DFT results

- RbLiSb2Cl8 (P-1): r2SCAN+rVV10 field gradient Vzz (Rb) -6.22 ×10²¹ V/m², field gradient's asymmetry (Rb) 0.43, quadrupole coupling size (Rb) 20.1 MHz, highest NQR line (Rb) 10.3 MHz, field gradient Vzz (Li) -0.134 ×10²¹ V/m², field gradient's asymmetry (Li) 0.79
- orthorhombic HgRbICl2 (Pmmn, No. 59): r2SCAN+rVV10 field gradient Vzz (Rb) -1.43 ×10²¹ V/m², field gradient's asymmetry (Rb) 0.45, quadrupole coupling size (Rb) 4.60 MHz, highest NQR line (Rb) 2.38 MHz, field gradient Vzz (I) 74.4 ×10²¹ V/m², field gradient's asymmetry (I) 0.03
- C12H12CuN2O2S (P-1): r2SCAN+rVV10 field gradient Vzz (Cu) -8.48 ×10²¹ V/m², field gradient's asymmetry (Cu) 0.56, quadrupole coupling size (Cu) 45.1 MHz, highest NQR line (Cu) 23.7 MHz, field gradient Vzz (S) 21.1 ×10²¹ V/m², field gradient's asymmetry (S) 0.05
- CsKGeSeS2 (C2/m): r2SCAN+rVV10 field gradient Vzz (Cs) 4.33 ×10²¹ V/m², field gradient's asymmetry (Cs) 0.09, quadrupole coupling size (Cs) 0.359 MHz, highest NQR line (Cs) 0.077 MHz, field gradient Vzz (K) 0.76 ×10²¹ V/m², field gradient's asymmetry (K) 0.49